Computed values

compound & space group & system & theory & remark & electron affinity [eV] & expt. \\
\hline
CaP$_{4}$(001) surface & #14 & top layer Ca, then P, from the bulk band edges & HSE06 & - & 3.07 & - \\
CuAlTeS(110) surface & #9 & top layer Cu, then Te and Cu, from the bulk band edges & r2SCAN & - & 3.14 & - \\
K(NH$_{3}$)$_{2}$NH$_{2}$(010) surface & #20 & top layer 2 H, then 2 N, from the bulk band edges & HSE06 & - & 0.00 & - \\
Ca5Nb4O15 & P-3m1 & (0001) surface, ending in Ca over 3 O, from the bulk band edges & r2SCAN & - & 3.17 & - \\
La$_{3}$CrWO$_{6}$S$_{3}$(10-10) surface & #176 & top layer a half layer of Cr, then S, from the bulk band edges & r2SCAN & - & 3.30 & - \\
marcasite FeTe2 & Pnnm & (100) surface, ending in half a plane of Fe over Te, from the bulk band edges & r2SCAN & - & 4.00 & - \\
51R-SiC & R3m & (01-12) surface, ending in C (out of Si3C3) over SiC (out of Si5C5), Si2C2 (out of Si3C3), half a plane of Si2C2 and Si2C2, from the bulk band edges & r2SCAN & - & 3.58 & SiC (6H, P63mc): electron affinity = 3.45 eV \\
Cd$_{2}$GeAs$_{4}$(100) surface & #62 & top layer As, then Cd$_{2}$As, from the bulk band edges & HSE06 & - & 4.32 & - \\
BaLa2PdO5 & P4/mbm & (110) surface, ending in half a plane of Ba2O2 over La, from the bulk band edges & HSE06 & - & 0.00 & - \\
BiCuW$_{2}$O$_{8}$(101) surface & #2 & top layer O, then O and O, from the bulk band edges & HSE06 & - & 3.90 & - \\
phenakite-type lithium molybdate(21-31) surface & - & top layer Li, then Li and O, from the bulk band edges & r2SCAN & - & 2.58 & - \\
Sr$_{9}$Sn$_{3}$O$_{2}$(10-10) surface & #164 & top layer a half layer of Sr, then SrSnO, 2 Sr and SrSn, from the bulk band edges & r2SCAN & - & 2.16 & - \\
α-barium diphosphate(001) surface & - & top layer Ba, then 2 O, from the bulk band edges & HSE06 & - & -0.45 & - \\
cesium selenocyanate (CsSeCN) & #62 & (100) facet, top layer Se, then C (out of CsC), N, Cs (out of CsC) and Se, from the bulk band edges & r2SCAN+rVV10 & - & 2.55 & - \\
TaNiGa(100) surface & #216 & top layer Ni, then TaGa, from the bulk band edges & r2SCAN & - & 4.34 & - \\
Sr$_{2}$Mn$_{2}$O$_{5}$(100) surface & #55 & top layer a half layer of O, then O and SrO, from the bulk band edges & HSE06 & - & 3.18 & - \\
Na3Ca3AlP4 & P63mc & (21-30) surface, ending in Na (out of NaCa) over Ca, Na (out of NaAlP), P, P, Ca, Na, P, AlP (out of NaAlP), Ca (out of NaCa) and NaCa, from the bulk band edges & r2SCAN & - & 1.07 & - \\
gallium fluoride (GaF$_{3}$) & #167 & (01-12) facet, top layer a half layer of F, then F and Ga, from the bulk band edges & r2SCAN & - & 5.89 & - \\
barium antimonate (BaSb$_{2}$O$_{6}$) & #162 & (0001) facet, top layer a half layer of Ba, then 3 O, from the bulk band edges & HSE06 & - & 0.78 & - \\
GaAl3Sb4 & P-43m & (110) surface, ending in Al2Sb2 over GaAlSb2, from the bulk band edges & r2SCAN+rVV10 & - & 4.20 & - \\
Cd$_{8}$Te$_{7}$Se(110) surface & #216 & top layer Cd$_{4}$Te$_{4}$, then Cd$_{4}$Te$_{3}$Se, from the bulk band edges & r2SCAN+rVV10 & - & 4.58 & - \\
CdZnTeSe(01-18) surface & #160 & top layer ZnTe, then CdSe, from the bulk band edges & HSE06 & - & 4.10 & - \\
larnite (dicalcium silicate) & - & (010) facet, top layer a half layer of Ca$_{2}$O$_{2}$, then CaO$_{2}$, Si, 2 O, Si, CaO$_{2}$ and Ca$_{2}$O$_{2}$, from the bulk band edges & r2SCAN & - & -0.61 & - \\
K$_{3}$DyAs$_{2}$S$_{8}$(010) surface & #15 & top layer a half layer of K, then KS$_{2}$, from the bulk band edges & r2SCAN+rVV10 & 4f levels left out & 2.77 & - \\